{"formula": "SnIrBa4", "sg": "C2/c", "xc": "r²SCAN", "magnetisation μ_0M [T]": 0.041, "spin polarization at the Fermi level [%]": 22}
{"formula": "Pt5Pd3", "sg": "R-3m", "xc": "r²SCAN", "magnetisation μ_0M [T]": 0.055, "spin polarization at the Fermi level [%]": -7}
{"formula": "MnCr2Ti", "sg": "F-43m", "xc": "r²SCAN", "magnetisation μ_0M [T]": 0.18, "spin polarization at the Fermi level [%]": -84}
{"formula": "KV(CO3)(PO4)", "sg": "P21", "xc": "r2SCAN+U", "magnetisation μ_0M [T]": 0.081}